DFT results

[rev-vdW-DF2] ring ligand loss from adsorbed Ni(cyclo[C(CHCH₃)CHCHCHCH]) to give Ni* and cyclo[C(CHCH₃)CHCHCHCH]* on the Al termination of Ni₂Al₃(10-11) (remark: the surface itself rearranges): Ni-C separation at the saddle point for the dissociating bond = 2.65 Å, modulus of the imaginary harmonic frequency of the transition structure on a rigid slab = 84 cm-1, net atomic Bader charges summed over the adsorbate in the transition state = -3.00 e, ZPE difference between transition state and initial state = -0.04 eV
[rev-vdW-DF2] dissociation of Ni(CH₂CHCH₂)₂* into Ni(CH₂CHCH₂)* and CH₂CHCH₂* on the Si-terminated NiSi₂(111) slab precovered by CH₃ at 5.2 per nm², supercell area of 1.15 nm² (remark: the barrier may be too high, as the path starts above the reactants' lowest state; the saddle has no imaginary mode on a rigid slab): Ni-C separation at the saddle point for the dissociating bond = 2.54 Å, net atomic Bader charges summed over the adsorbate in the transition state = -1.25 e, ZPE difference between transition state and initial state = -0.04 eV